First-principles data

BeZn4Se5 (space group I-4m2) by GGA-PBEsol → bulk modulus B_0 68 GPa
Ba4Ge3O10 (space group I4/mmm) by rigid-ion Morse (force field) → bulk modulus B_0 146 GPa
Ti2ZnPb (space group P4/mmm) by GGA-PBEsol → bulk modulus B_0 111 GPa
TiSi3C4 (space group P-4m2) by GFN1-xTB (tight binding) → bulk modulus B_0 185 GPa
MgS2 (space group Pnnm) by r²SCAN → bulk modulus B_0 66 GPa
CdGaAlSSe3 (space group P1) by GGA-PBEsol → bulk modulus B_0 37 GPa
InGa3Sb4 (space group P-4m2) by PBEsol+D3(BJ) → bulk modulus B_0 53 GPa
TiNbSn2As2 (space group P4mm) by SevenNet-0 (machine-learned potential) → bulk modulus B_0 112 GPa
BaCaAu2Sb2 (space group P-3m1) by PET-MAD-S 1.6 (machine-learned potential) → bulk modulus B_0 54 GPa
W2NiPt (space group Pmmm) by GGA-PBEsol → bulk modulus B_0 302 GPa
Zr5Co4Cu (space group P4/mmm) by PET-OMat-S (machine-learned potential) → bulk modulus B_0 127 GPa
lutetium disilicate (space group Fd-3m) by MACE-MPA-0 (machine-learned potential) → bulk modulus B_0 224 GPa